DFT results

We ran PBE on ordered ReSi0.5Ge0.5 [P21] and found that its unit-cell edge length a is 4.863 angstrom, its b is 4.866 angstrom, its c-axis length is 4.875 angstrom, its calculated density is 13.62 g/cm3, its avg. NN distance rNN is 2.441 angstrom and its β (conventional cell) is 90.88 °.

We ran r2SCAN on Au replacing Ag in CsCl-type ScAg (1 out of 16) and found that its D(E) averaged from about 0.4 eV below to about 0.4 eV above EF is 0.830 states/eV per atom.

When MgInAlO4 [R3m] is calculated with PBEsol, the CBM effective mass is 0.30 m0.

We ran PBE on Ga replacing Ge in GeSi2N4 [Cc] (1 out of 4) and found that its unit-cell edge length a is 6.582 angstrom, its b is 9.425 angstrom, its c-axis length is 5.729 angstrom, its ⟨d⟩ from the doped site to its 4 NNs is 1.907 angstrom and its relative change in mean atomic volume is 0.813 %.